hexagonal Al3CrGe2Zr3 (space group P-62m, hexagonal) by r2SCAN -> volume 17 Å³ per atom